DFT results

| formula | case | method | remark | quadrupole coupling eQVzz/h of ⁷⁵As [MHz] | net spin on the atom (in its Voronoi cell) [electrons] |
|---|---|---|---|---|---|
| ZB gallium arsenide | complex formed by S substituting for As and a vacancy on the Ga sublattice, charge 0, spin 1, about Cs symmetry, nucleus: As with 4 Ga at 2.45 to 2.48 Å, 4.11 Å from the atom with the most spin, mean of 2 alike | PBEsol on HSE06 geometries | the ground state is unsure | 10.6 | 0.038 |